Task: estimate the r2SCAN result for a (100) slab of monoclinic intermetallic V7Mo2 (C2/m, no. 12) (t_film = 9.0 Å).
Answer: average nearest-neighbor distance 2.509 Å, separation of the film's two opposite outermost atomic planes 7.431 Å and minimum distance between any two atoms 2.452 Å